Relaxed structures from a DFT study of the ligand transfer F* + AlCl(CH3)2 → Cl* + AlF(CH3)2, which hands Cl to a top Zn atom (originally bonded to 4 F and 1 O; already with 1 Cl in place of as many F) on fluorinated wurtzite ZnO(10-10), with 11.9 F per nm²

They can include metastable forms and reference structures, such as a clean host or a free molecule. Learned potentials proposed many of the starting structures, and made any amorphous part.

A slab (AlC2Cl2F31H6O48Zn64), relaxed in r2SCAN+rVV10 with the first 72 atoms held:
154
Lattice="12.232 0 0 -5.4269 10.9622 0 0 0 30" pbc="T T F"
F 7.604 2.604 6
F 3.189 5.344 6
F -1.225 8.085 6
F 6.592 10.825 6
F 5.708 0.108 6.566
F 1.293 2.848 6.566
F 9.11 5.589 6.566
F 4.696 8.329 6.566
Zn 0.763 1.065 7.164
Zn 8.58 3.806 7.164
Zn 4.166 6.546 7.164
Zn -0.249 9.287 7.164
Zn 6.806 1.475 7.353
Zn 2.391 4.216 7.353
Zn -2.023 6.957 7.353
Zn 5.794 9.697 7.353
O 2.419 0.333 7.753
O 10.237 3.073 7.753
O 5.822 5.814 7.753
O 1.407 8.554 7.753
F 8.484 0.379 7.923
F 4.069 3.119 7.923
F -0.345 5.86 7.923
F 7.472 8.6 7.923
O 11.643 0.29 8.563
Zn 10.093 1.431 8.645
O 7.228 3.031 8.563
Zn 5.678 4.171 8.645
O 2.813 5.771 8.563
Zn 1.264 6.912 8.645
O -1.601 8.512 8.563
Zn -3.151 9.652 8.645
Zn 3.641 1.34 8.679
Zn -0.774 4.081 8.679
Zn 7.043 6.822 8.679
Zn 2.629 9.562 8.679
F 5.519 0.695 8.988
F 1.105 3.436 8.988
F 8.922 6.176 8.988
F 4.507 8.917 8.988
Zn 12.2 0.006 10.413
Zn 7.785 2.747 10.413
Zn 3.371 5.487 10.413
Zn -1.044 8.228 10.413
O 9.46 1.704 10.505
O 5.045 4.444 10.505
O 0.63 7.185 10.505
O -3.784 9.925 10.505
O 3.331 1.725 10.573
O -1.083 4.466 10.573
O 6.734 7.206 10.573
O 2.319 9.947 10.573
Zn 6.114 0.017 10.766
Zn 1.699 2.757 10.766
Zn -2.716 5.498 10.766
Zn 5.102 8.238 10.766
Zn 9.171 0.023 11.44
Zn 10.832 2.724 11.447
Zn 4.756 2.763 11.44
Zn 0.342 5.504 11.44
Zn 6.417 5.465 11.447
Zn -4.073 8.244 11.44
Zn 2.002 8.205 11.447
Zn -2.412 10.946 11.447
O 0.27 1.677 11.48
O 6.446 1.766 11.519
O 8.087 4.417 11.48
O 2.031 4.507 11.519
O -2.384 7.247 11.519
O 3.673 7.158 11.48
O -0.742 9.898 11.48
O 5.433 9.988 11.519
O 2.487 0.294 13.347
O 8.658 0.39 13.307
Zn 0.795 1.311 13.338
O 10.293 3.03 13.344
O 4.254 3.136 13.318
O 5.894 5.775 13.344
O -0.146 5.878 13.311
Zn 4.203 6.796 13.346
O 1.466 8.511 13.341
O 7.656 8.602 13.314
Zn 6.977 1.409 13.376
Zn 8.608 4.066 13.351
Zn 2.573 4.158 13.379
Zn -1.827 6.89 13.368
Zn -0.208 9.559 13.35
Zn 5.984 9.63 13.369
Zn -0.499 4.122 14.026
Zn 7.344 6.841 14.05
Zn 2.899 9.597 14.039
Zn 3.904 1.391 14.069
O 5.54 0.35 14.225
O 1.127 3.069 14.169
O 8.984 5.813 14.207
O 4.541 8.564 14.18
O 11.676 0.33 14.34
O 7.246 3.075 14.326
O -1.565 8.558 14.323
Zn 9.996 1.362 14.419
Zn 5.579 4.124 14.438
O 2.869 5.809 14.355
Zn 1.191 6.844 14.44
Zn -3.239 9.585 14.419
F 3.274 2.114 15.842
F -1.04 4.777 15.83
F 6.706 7.451 15.841
F 2.292 10.238 15.825
Zn 1.36 2.719 16.071
Zn 9.329 5.43 16.11
Zn 4.84 8.175 16.059
Zn 0.426 10.956 16.128
Zn 0.089 0.042 16.192
Zn 7.879 2.789 16.182
Zn -0.926 8.29 16.168
O 9.411 1.627 16.268
O 5.031 4.439 16.306
Zn 3.415 5.521 16.266
O 0.631 7.175 16.285
O -3.797 9.86 16.27
F 1.651 4.573 16.664
F 6.229 1.79 16.875
F -2.539 7.228 16.864
F 5.278 9.935 16.853
O 8.014 4.479 16.96
O 3.607 7.227 17.026
O 0.204 1.701 17.062
O -0.77 9.923 17.055
Zn 9.021 0.058 17.441
Zn 4.511 2.876 17.441
Zn 6.408 5.288 17.511
Zn 0.164 5.668 17.511
Zn 8.032 8.319 17.47
Zn 10.76 2.344 17.672
Zn 1.988 7.987 17.663
Zn -2.419 10.616 17.684
F 3.625 1.383 18.274
F 6.948 6.976 18.284
F 2.449 9.766 18.282
F 3.345 4.158 18.569
Cl -1.351 4.373 18.662
F 9.897 1.059 18.832
F -3.408 9.433 18.84
F 5.774 3.973 18.959
Cl 0.942 6.862 19.325
H 4.525 6.982 19.396
Al 4.354 4.473 20.009
C 4.525 6.386 20.314
H 4.149 2.088 20.912
H 5.444 6.631 20.854
H 3.693 6.748 20.924
C 4.073 3.091 21.339
H 3.082 3.168 21.795
H 4.8 3.155 22.153

A slab (AlC2Cl2F31H6O48Zn64), relaxed in r2SCAN+rVV10 with the first 72 atoms held:
154
Lattice="12.232 0 0 -5.4269 10.9622 0 0 0 30" pbc="T T F"
F 7.604 2.604 6
F 3.189 5.344 6
F -1.225 8.085 6
F 6.592 10.825 6
F 5.708 0.108 6.566
F 1.293 2.848 6.566
F 9.11 5.589 6.566
F 4.696 8.329 6.566
Zn 0.763 1.065 7.164
Zn 8.58 3.806 7.164
Zn 4.166 6.546 7.164
Zn -0.249 9.287 7.164
Zn 6.806 1.475 7.353
Zn 2.391 4.216 7.353
Zn -2.023 6.957 7.353
Zn 5.794 9.697 7.353
O 2.419 0.333 7.753
O 10.237 3.073 7.753
O 5.822 5.814 7.753
O 1.407 8.554 7.753
F 8.484 0.379 7.923
F 4.069 3.119 7.923
F -0.345 5.86 7.923
F 7.472 8.6 7.923
O 11.643 0.29 8.563
Zn 10.093 1.431 8.645
O 7.228 3.031 8.563
Zn 5.678 4.171 8.645
O 2.813 5.771 8.563
Zn 1.264 6.912 8.645
O -1.601 8.512 8.563
Zn -3.151 9.652 8.645
Zn 3.641 1.34 8.679
Zn -0.774 4.081 8.679
Zn 7.043 6.822 8.679
Zn 2.629 9.562 8.679
F 5.519 0.695 8.988
F 1.105 3.436 8.988
F 8.922 6.176 8.988
F 4.507 8.917 8.988
Zn 12.2 0.006 10.413
Zn 7.785 2.747 10.413
Zn 3.371 5.487 10.413
Zn -1.044 8.228 10.413
O 9.46 1.704 10.505
O 5.045 4.444 10.505
O 0.63 7.185 10.505
O -3.784 9.925 10.505
O 3.331 1.725 10.573
O -1.083 4.466 10.573
O 6.734 7.206 10.573
O 2.319 9.947 10.573
Zn 6.114 0.017 10.766
Zn 1.699 2.757 10.766
Zn -2.716 5.498 10.766
Zn 5.102 8.238 10.766
Zn 9.171 0.023 11.44
Zn 10.832 2.724 11.447
Zn 4.756 2.763 11.44
Zn 0.342 5.504 11.44
Zn 6.417 5.465 11.447
Zn -4.073 8.244 11.44
Zn 2.002 8.205 11.447
Zn -2.412 10.946 11.447
O 0.27 1.677 11.48
O 6.446 1.766 11.519
O 8.087 4.417 11.48
O 2.031 4.507 11.519
O -2.384 7.247 11.519
O 3.673 7.158 11.48
O -0.742 9.898 11.48
O 5.433 9.988 11.519
O 2.485 0.29 13.34
O 8.679 0.386 13.325
Zn 0.802 1.324 13.348
O 4.246 3.15 13.301
O 5.906 5.775 13.349
O -0.172 5.866 13.316
Zn 4.199 6.764 13.328
O 1.464 8.509 13.337
O 7.676 8.611 13.319
Zn -0.215 9.544 13.344
Zn 7.002 1.405 13.364
O 10.292 3.025 13.357
Zn 8.616 4.078 13.351
Zn 2.564 4.16 13.372
Zn -1.848 6.899 13.38
Zn 5.993 9.634 13.376
Zn 3.9 1.398 14.024
Zn 2.935 9.568 14.013
Zn -0.51 4.119 14.064
Zn 7.329 6.867 14.083
O 4.553 8.516 14.132
O 5.537 0.359 14.171
O 1.136 3.088 14.194
O 8.967 5.817 14.231
O 11.707 0.332 14.34
O 7.239 3.082 14.307
O 2.834 5.815 14.346
Zn 10.031 1.347 14.436
Zn 5.565 4.124 14.428
Zn 1.156 6.854 14.431
O -1.55 8.554 14.352
Zn -3.233 9.594 14.452
F 3.333 2.072 15.821
F 2.233 10.2 15.775
F -1.079 4.712 15.892
F 6.734 7.567 15.857
Zn 4.848 8.143 16.038
Zn 0.371 10.946 16.045
Zn 1.453 2.703 16.079
Zn 9.27 5.473 16.143
Zn 7.822 2.858 16.159
Zn 3.442 5.558 16.21
Zn -0.952 8.275 16.222
Zn -5.342 10.932 16.247
O 9.369 1.701 16.303
O 4.997 4.419 16.278
O 0.615 7.126 16.295
O -3.72 9.896 16.308
F 4.989 10.072 16.383
F 6.267 1.739 16.862
F 1.821 4.483 16.913
F -2.552 7.232 16.889
O 0.176 1.72 16.952
O 7.995 4.489 17.03
O 3.601 7.239 17.035
O -0.695 9.911 17.098
Zn 8.915 0.075 17.28
Zn 10.773 2.445 17.505
Zn 4.604 2.848 17.47
Zn 0.208 5.63 17.539
Zn 1.97 8.012 17.638
Zn 7.996 8.394 17.626
Zn 6.357 5.207 17.672
Zn -2.362 10.625 17.691
F 3.517 1.477 18.253
F 6.929 6.933 18.312
F 2.459 9.811 18.26
F 6.585 9.837 18.284
Cl -1.266 4.298 18.743
F 10.217 0.774 18.753
F 5.431 3.95 18.826
F -3.056 9.284 18.887
Cl 0.981 6.871 19.328
H 1.03 1.515 19.52
Al 5.984 10.704 19.717
H 4.08 9.051 20.191
C 0.542 0.978 20.34
C 4.927 9.453 20.756
H 1.33 0.448 20.885
H 0.144 1.735 21.022
H 5.532 8.597 21.07
H 4.519 9.903 21.665
